Simulation summary

Ti2VCN2 [I4/mmm] / PBEsol / elastic constant C33: 590.7 GPa / elastic constant C44: 176.0 GPa / Drude plasma energy (mean over directions): 5.743 eV / Drude plasma energy (in the basal plane): 6.719 eV / Drude plasma energy (along c): 2.942 eV / resistivity times mean free path, ρλ (mean over directions): 8.368 10⁻¹⁶ Ω m²